Simulation summary

CsKPb2As2 (P3m1)
functional: HSE06
remark: doubtful: it includes the strain energy of another functional's geometry
E_f: -0.39 eV atom⁻¹

argyrodite Li6PO5Br, under biaxial strain of +1.5% in the (001) plane
functional: PBEsol
mean atomic volume: 11.1 Å^3/atom

PtP2O2 (R-3m)
functional: vdW-DF3-opt2
mean atomic volume: 15.5 Å^3/atom

RhCo3 (P-6m2), on the lattice of FeCo3
functional: HSE06
calculated Eg: 0.00 eV

monoclinic Ag2 Al1 In1 O4 (No. 10)
functional: optB86b-vdW
mean atomic volume: 12.9 Å^3/atom

orthorhombic Bi1 Cd1 Ge1 P1 (No. 24)
functional: PET-OMat-S (machine-learned potential)
bulk modulus B0: 43 GPa

Rh (Fm-3m), -1% biaxial strain in the (110) plane
functional: PBEsol+DMFT
highest long-lived on-site d-electron moment in the paramagnetic (PM) phase: 0.132 Bohr magnetons
max. instantaneous d moment: 1.322 Bohr magnetons
mass enhancement factor: 1.224

gamma-indium monoselenide, under biaxial strain of +1.2% in the (10-10) plane
functional: evGW0@r2SCAN
calculated direct band gap: 1.454 eV
experiment: unstrained InSe (rhombohedral, R3m): smallest direct gap 1.35 eV